Computed values

r2SCAN+rVV10 predicts that ordered Mg0.75Cd0.25S (R-3m, no. 166) has a density of 3.59 g/cm³, an energy above competing phases of 22 meV/atom and a cohesive energy of 3.83 eV/atom.